{"compound": "trigonal ordered Hf₀.₇₅Zr₀.₂₅Re₂", "space_group": "P3m1", "method": "vdW-DF-C09", "remark": "doubtful: it includes the strain energy of another functional's geometry", "alloy formation enthalpy from the P63/mmc parent compounds HfRe₂ and ZrRe₂ [meV atom⁻¹]": -0.108}